Calculated properties

When Ni3Ga3Ge4 (Im-3m) is calculated with r²SCAN, the volumetric mass density is 7.55 g/cm3, the decomposition energy ΔEd (compound minus competing phases) is 132 meV/atom, the E_coh per atom is 3.93 eV atom⁻¹ and the DOS(EF) is 0.29 per eV per atom.